Computed values

| formula | case | functional | triplet-path activation entropy from the free reactants (298 K, 1 bar) [J/(mol K)] | ZPE(TS) − ZPE(separated reactants) for the triplet channel [kJ mol⁻¹] |
|---|---|---|---|---|
| the gas-phase oxidative addition Ru(tmm)(CO)2 + H2S → RuH(tmm)(SH)(CO)2 | tmm: trimethylenemethane | ωB97X-D3(BJ) | -130.7 | -9.4 |
| gas-phase reaction Rh[MeC(NMe)2](CO)2 + O → Rh(CH3NC(CH3)NCH2)(CO)2 + OH | Me-amd: N,N'-dimethylacetamidinate | ωB97X-D3(BJ) | -140.6 | -9.4 |